First-principles data

## elementary step Al(CH$_{3}$)Cl* + * → AlCl* + CH$_{3}$* on Al-terminated RuAl(100)
RPBE//rev-vdW-DF2 results
remark: this method puts whole depositions too far uphill
reaction energy (each species adsorbed separately): 0.34 eV

## gas-phase reaction Zn(NEtMe)2 → Zn(NHMe)(NEtMe) + C2H4
CCSD(T)//PBE0-D3(BJ) results
remark: not checked against measurements
reaction enthalpy at 298 K: 83.0 kJ/mol

## gaseous CHF=CF, name: 1,2-difluorovinyl radical
r²SCAN-D4//ωB97X-D3(BJ) results
remark: not checked against measurements
vertical ionization energy: 10.28 eV
vertical electron affinity: 1.02 eV
anion vertical detachment energy: 2.40 eV

## gaseous AgCl(py), py: pyridine
PBE0-D3(BJ) results
Ag-Cl distance (centre to ligand): 2.271 Å
Ag-N distance (centre to ligand): 2.133 Å
intrinsic atomic orbital charge on the central Ag: 0.52 e
Bader charge on the central Ag: 0.47 e